| Crystal | Space group | System | Method | Remark | Change in the work of rigid separation from the pure host value, per selenium atom [eV] | Peak tensile stress in unrelaxed cleavage [GPa] | Relative change in peak traction with respect to the pure crystal [%] |
|---|---|---|---|---|---|---|---|
| Mo | Im-3m | cleavage through a sheet of Se on Mo sites in the (100) plane, 2.52 Se per nm² or 1 per 4 primitive cells of the plane, neutral cell, cut between atomic planes 1.58 Å apart | DFT (r2SCAN) | not checked against measurements; r2SCAN probably overstates the clean faces' magnetism | -3.38 | 35.5 | -17.1 |